r2SCAN meta-GGA gives interstitial Cl (Cl$_{i}$) in HfZr$_5$N$_5$ in C2/m, no. 12 a change of the cell's net moment with one Cl atom added of 0.00 μB.
r2SCAN meta-GGA gives interstitial Cl (Cl$_{i}$) in ordered PbZr$_{0.5}$Ti$_{0.5}$O$_3$ in P4mm, no. 99 a change of the cell's net moment with one Cl atom added of 1 μB.
r2SCAN meta-GGA predicts that interstitial Cl (Cl$_{i}$) in Zr$_3$Ta$_3$N in Fd$\bar{3}$m, no. 227 has a change of the cell's net moment with one Cl atom added of 0.00 μB.
r2SCAN meta-GGA gives interstitial Cl in V2C in Pbcn a change of the cell's net moment with one Cl atom added of 0.00 μB.
r2SCAN meta-GGA gives interstitial Cl (Cl$_{i}$) in V$_3$Ga$_2$C in P4$_1$32, no. 213 a change of the cell's net moment with one Cl atom added of 0.00 μB.
r2SCAN meta-GGA gives interstitial Cl (Cl$_{i}$) in Hf$_2$CN in R$\bar{3}$m, no. 166 a change of the cell's net moment with one Cl atom added of 0.00 μB.
r2SCAN meta-GGA gives interstitial Cl (Cl$_{i}$) in Zr$_6$O$_2$N in Pnnm, no. 58 a change of the cell's net moment with one Cl atom added of 0.00 μB.
r2SCAN meta-GGA gives interstitial Cl (Cl$_{i}$) in Zr$_2$TiC$_2$ in C2/m, no. 12 a change of the cell's net moment with one Cl atom added of 0.00 μB.
r2SCAN meta-GGA gives interstitial Cl (Cl$_{i}$) in Zr$_2$GaC in P6$_3$/mmc, no. 194 a change of the cell's net moment with one Cl atom added of 0.00 μB.
r2SCAN meta-GGA gives interstitial Cl in Sc2ZrN3 in Immm a change of the cell's net moment with one Cl atom added of 0.00 μB.
r2SCAN meta-GGA gives interstitial Cl (Cl$_{i}$) in Ti$_5$VC$_6$ in C2/m, no. 12 a change of the cell's net moment with one Cl atom added of 0.00 μB.
r2SCAN meta-GGA gives interstitial Cl (Cl$_{i}$) in Mo$_3$Zn$_3$N in Fd$\bar{3}$m, no. 227 a change of the cell's net moment with one Cl atom added of 0.00 μB.
r2SCAN meta-GGA gives interstitial Cl (Cl$_{i}$) in Pd$_4$Ge in P$\bar{1}$, no. 2 a change of the cell's net moment with one Cl atom added of 0.00 μB.